DFT results

optB88-vdW//rev-vdW-DF2 run on SiCl₃ adsorbed on silicon-terminated NiSi₂(111) after deposition of 13.0 at./nm² of silicon, 1.15 nm² of surface per periodic cell (remark: the same calculation in rev-vdW-DF2 missed its lab check on clean surfaces; the surface itself rearranges) finished: reaction energy to form it from the gases HCl, SiH₄ and H₂ = -3.64 eV, ΔΔE_ads vs. clean surface (positive = weaker binding) = -0.16 eV
DD-PBE0 run on F on O's site in amorphous Ga-Zn oxide (Ga:Zn = 2:1), at an O site originally bonded to Ga at 1.83 Å, Ga at 1.84 Å, Zn at 2.02 Å, Fermi level at the conduction band minimum, against ½F2 and ½O2 (remark: a learned potential made the glass; not checked against measurements; one site in one model) finished: E_f (q = +1) = 0.44 eV, E_f (q = -1) = 0.58 eV
RPBE//rev-vdW-DF2 run on Hf(CpH)(NH2)Cp adsorbed on Hf/N-terminated HfN(100) (remark: the same calculation in rev-vdW-DF2 missed its lab check) finished: formation energy w.r.t. Hf(s) + CH₄(g) + NH₃(g) + H₂(g) = 10.84 eV
optB88-vdW//rev-vdW-DF2 run on CC(O)CO on Ir(100) (remark: the same calculation in rev-vdW-DF2 missed its lab check) finished: reaction energy to form it from the gases CH₄, H₂O and H₂ = 4.40 eV
r²SCAN+rVV10//rev-vdW-DF2 run on CH₂ adsorbed on the Si-terminated (011) surface of MnP-type RhSi (axes b < a < c) with 12.6 Si per nm² adsorbed beforehand, 1.58 nm² of surface per periodic cell (remark: the same calculation in rev-vdW-DF2 missed its lab check on clean surfaces; the search may have missed a lower arrangement of the layer) finished: formation energy relative to CH₄(g) and H₂(g) = 0.10 eV, ΔΔE_ads vs. clean surface (positive = weaker binding) = -0.85 eV
HISS run on nitrogen vacancy near the SiO₂/GaN(11̄00) interface, 0.5 Å into the GaN from interface 1, at a site bonded to 3 Ga + 1 Si, Fermi level at the VBM of GaN, against N2 molecules (remark: one site in one model; includes a wider rearrangement of the stack; not checked against measurements) finished: E_f (q = +2) = -0.93 eV, E_f (q = +1) = 0.76 eV
HSE run on O vacancy near the o-Hf₀.₅Zr₀.₅O₂(100)/a-SiO₂ interface, 0.7 Å into the orthorhombic Hf0.5Zr0.5O2 from interface 1, at a site bonded to 1 Hf + 1 Zr, Fermi level at the VBM of orthorhombic Hf0.5Zr0.5O2, against O2 molecules (remark: one site in one model; a lower state of another sort isn't counted; not checked against measurements) finished: E_f (q = +2) = -2.86 eV
rev-vdW-DF2 run on CH2CH2I adsorbed on Mo(110) precovered with 5.3 Br per nm², 1.12 nm² cell (remark: this method missed its lab check on clean surfaces; the layer rearranges into a higher form than its reference, and a lower one may exist; an adsorbed state may be short-lived) finished: reaction energy to form it from the gases CH₄, HI and H₂ = 1.04 eV, ΔΔE_ads vs. clean surface (positive = weaker binding) = 0.18 eV
HSE run on interstitial O atom near the interface of Al₂O₃ with Al₀.₂₅Ga₀.₇₅N(0001), 0.5 Å into the Al0.25Ga0.75N from interface 1, the Ga face, (0001), of Al0.25Ga0.75N against Al2O3, bonded to 1 Al + 3 Ga at charge +2, bonded to 1 Al + 2 Ga at charge -2, Fermi level at the VBM of Al0.25Ga0.75N, against O2 molecules (remark: one site in one model; includes a wider rearrangement of the stack; the defect moves or rebonds away from this site; not checked against measurements) finished: E_f (q = +2) = -1.50 eV, E_f (q = +1) = -0.61 eV
HSE06 (relaxed in HSE06) run on O interstitial in an amorphous In-Zn mixed oxide (In:Zn = 1:3 by moles of metal), at a site where it rests at charge 0 as a peroxide ion, with O bonded to Zn at 1.94 Å, Zn at 2.09 Å, In at 2.42 Å, and O bonded to Zn at 2.01 Å, In at 2.16 Å, Zn at 2.50 Å, Fermi level at the conduction band minimum, against ½O2 (remark: a learned potential made the glass; not checked against measurements, and a related check on crystals missed; one site in one model) finished: E_f (q = -2) = 0.11 eV
RPBE//rev-vdW-DF2 run on MoCl₂ adsorbed on silicon-terminated Mo₃Si(110) after deposition of 17.7 at./nm² of silicon, 1.35 nm² of surface per periodic cell (remark: the same calculation in rev-vdW-DF2 missed its lab check on clean surfaces; the surface itself rearranges; an adsorbed state may be short-lived; the search may have missed a lower arrangement of the layer) finished: ΔE_f (vs. Mo(s), HCl(g), H₂(g)) = -1.33 eV, ΔΔE_ads vs. clean surface (positive = weaker binding) = -0.05 eV
HSE run on O vacancy in the vicinity of the a-HfO₂/a-La₂O₃ interface, 1.2 Å deep in a-La₂O₃ from interface 1, bonded to 1 Hf and 3 La, for E_F at the valence band edge of a-La₂O₃ and O₂ molecules as the reservoir (remark: one site in one model; includes a wider rearrangement of the stack; not converged with the cell's size; a lower structure may be missing; not checked against measurements) finished: E_f (q = +2) = -0.45 eV
RPBE//rev-vdW-DF2 run on adsorbed Mo(NH₂)(PF₃)₄ on β-phase Mo₂N(001) with a mixed Mo–N termination (remark: the same calculation in rev-vdW-DF2 missed its lab check; some starts fell apart, so it may be short-lived) finished: formation energy relative to Mo(s), HF(g), PH₃(g), NH₃(g) and H₂(g) = -5.85 eV
optB88-vdW//rev-vdW-DF2 run on CCHCHCC on Al/Ru-terminated RuAl(110) (remark: the same calculation in rev-vdW-DF2 missed its lab check) finished: formation energy relative to CH₄(g) and H₂(g) = 5.68 eV
r²SCAN run on N_O defect near the interface between amorphous HfO₂ and the amorphous In₃GaZn₂O₈ beneath it, 0.5 Å into the amorphous In3GaZn2O8 from interface 1, at a site bonded to 1 Ga + 1 Hf + 1 Zn, Fermi level at the VBM of amorphous In3GaZn2O8, against N2 molecules and O2 molecules (remark: one site in one model; not checked against measurements) finished: E_f (q = +1) = 4.71 eV, E_f (q = 0) = 4.85 eV
HISS run on interstitial O near the interface of Hf0.5Zr0.5O2/SiO2 on Si(001), 3.3 Å into the amorphous Hf0.5Zr0.5O2 from interface 3, the second interface of SiO2 with Hf0.5Zr0.5O2, bonded to 1 Hf + 2 Zr at charge -2, Fermi level at the VBM of Si, against O2 molecules (remark: one site in one model; includes a wider rearrangement of the stack; the defect moves or rebonds away from this site; not converged with the cell's size; not checked against measurements) finished: E_f (q = -2) = -2.33 eV
rev-vdW-DF2 run on atomic H coadsorbed with 3.0 preadsorbed O atoms per nm² on Ru(101̄5), 1.35 nm² of surface per periodic cell (remark: this method missed its lab check on clean surfaces) finished: formation energy with H₂(g) as the reference state = -0.57 eV, ΔΔE_ads vs. clean surface (positive = weaker binding) = 0.07 eV
HSE run on H at an interstitial site in amorphous In-Sn-Zn oxide (In:Sn:Zn = 4:1:1 at. ratio), averaged across sites, E_F at the CBM, relative to half the H₂ energy (remark: a learned potential made the glass; not checked against measurements; some of its traps are shallow in r2SCAN, and may ionise in a larger cell) finished: E_f (q = -1) = 0.97 eV
optB88-vdW//rev-vdW-DF2 run on Al(dmap)(CH3) adsorbed on Al/Cu-terminated θ-CuAl2(101), dmap: 1-dimethylamino-2-propoxide (remark: the same calculation in rev-vdW-DF2 missed its lab check) finished: formation energy relative to Al(s), CH₄(g), H₂O(g), NH₃(g) and H₂(g) = 1.79 eV
rev-vdW-DF2 run on CHCHCCHCH₂CHC on Pt(111) (remark: this method missed its lab check) finished: formation energy relative to CH₄(g) and H₂(g) = 6.26 eV
RPBE//rev-vdW-DF2 run on H* on Ni/Si-terminated NiSi(111) with 5.2 CH₃* per nm², 1.16 nm² of surface per periodic cell (remark: the same calculation in rev-vdW-DF2 missed its lab check on clean surfaces) finished: formation energy with H₂(g) as the reference state = 0.16 eV, ΔΔE_ads vs. clean surface (positive = weaker binding) = 0.69 eV
r²SCAN run on near-interface H interstitial at coherently strained In₀.₅Ga₀.₅P on GaAs(001), 7.1 Å into the GaAs from interface 1, bonded to 1 As + 1 Ga at charge +1, bonded to 1 Ga at charge -1, Fermi level at the VBM of GaAs, against H2 molecules (remark: one site in one model; not checked against measurements) finished: E_f (q = +1) = 0.99 eV, E_f (q = 0) = 1.94 eV, E_f (q = -1) = 2.18 eV
rev-vdW-DF2 run on adsorbed CH₂CCHCCH₂ on the Al/Cu-terminated (001) facet of the η2 phase of CuAl (lattice parameters a > c > b) (remark: this method missed its lab check) finished: formation energy relative to CH₄(g) and H₂(g) = 5.53 eV
r²SCAN run on self-trapped holes (a peroxide at charge +2) in amorphous In-Zn oxide (In:Zn = 5:1), on atoms within a few Å of an O at the valence-band top, original O–In bond lengths 2.16, 2.16, 2.25, 2.49 Å, E_F at the conduction band bottom, relative to the defect-free film (remark: a learned potential made the glass; not checked against measurements, and a related check on crystals missed; one site in one model) finished: E_f (q = +2) = 2.00 eV
RPBE//rev-vdW-DF2 run on SiH₂I on Co/Si-terminated CoSi(100) with 3.2 Me-amd nm⁻² preadsorbed, 1.56 nm² cell, Me-amd: N,N'-dimethylacetamidinate (remark: the same calculation in rev-vdW-DF2 missed its lab check on clean surfaces; the layer has a lower arrangement that the search missed) finished: reaction energy to form it from the gases SiH₄, HI and H₂ = -0.11 eV
HISS run on interstitial O near the interface of amorphous Al2O3 on amorphous InGa3Zn2O8, 0.2 Å into the amorphous Al2O3 from interface 1, bonded to 1 Ga + 1 O at charge +1, bonded to 2 Ga + 1 Zn at charge -2, Fermi level at the VBM of amorphous InGa3Zn2O8, against O2 molecules (remark: one site in one model; not checked against measurements) finished: E_f (q = +1) = -1.71 eV, E_f (q = 0) = 0.58 eV
r²SCAN run on carbon interstitial (C_i) in the vicinity of the Al₂O₃–4H-SiC(0001) interface, 1.0 Å into the amorphous Al2O3 from interface 1, the Si face, (0001), of 4H-SiC against Al2O3, bonded to 1 O + 1 Si at charge +2, bonded to 1 Al + 1 H + 1 O + 1 Si at charge -2, Fermi level at the VBM of 4H-SiC, against graphite (remark: one site in one model; includes a wider rearrangement of the stack; not checked against measurements) finished: E_f (q = +2) = 2.35 eV, E_f (q = +1) = 2.97 eV, E_f (q = 0) = 4.23 eV
r²SCAN run on N vacancy in the near-interface region of Si₃N₄ on polar-face GaN, Si₃N₄/GaN interface #2 (N-polar, (0001̄)), 2.2 Å on the amorphous Si₃N₄ side, bonded to 3 Si, E_F at the valence-band top of GaN, N₂ molecules as reference (remark: one site in one model; not converged with the cell's size; not checked against measurements) finished: E_f (q = +1) = -0.46 eV
r²SCAN run on near-interface V_O in a HfO₂/SiO₂/Si(110) heterostructure, 0.3 Å into the amorphous SiO2 from interface 2, the first interface of SiO2 with HfO2, at a site bonded to 1 Hf + 1 Si, Fermi level at the VBM of Si, against O2 molecules (remark: one site in one model; not checked against measurements) finished: E_f (q = 0) = 5.61 eV
HISS run on carbon interstitial (C_i) in the vicinity of the SiO₂–4H-SiC(11̄00) interface, 0.9 Å into the 4H-SiC from interface 1, bonded to 3 C at charge +2, bonded to 3 C + 1 Si at charge -2, Fermi level at the VBM of 4H-SiC, against graphite (remark: one site in one model; includes a wider rearrangement of the stack; not checked against measurements) finished: E_f (q = +2) = 0.93 eV
optB88-vdW//rev-vdW-DF2 run on SiH₂Cl on the Si-terminated (112) surface of tetragonal MoSi₂ bearing 2.4 (CH₃)₃CN species per nm², 1.65 nm² of surface per periodic cell (remark: the same calculation in rev-vdW-DF2 missed its lab check on clean surfaces) finished: reaction energy to form it from the gases SiH₄, HCl and H₂ = -1.41 eV
rev-vdW-DF2 run on Al(CH3CH(CH2)CH3)2Cp adsorbed on Al-terminated NiAl(100) (remark: this method missed its lab check; a bond is so stretched that an adsorbate may be little more than its pieces; an adsorbate's ring lies on the surface, and has nearly left its metal) finished: formation energy relative to gas-phase Al(CH₃CH(CH₂)CH₃)2Cp = -2.94 eV, ΔE_f (vs. Al(s), CH₄(g), H₂(g)) = 7.95 eV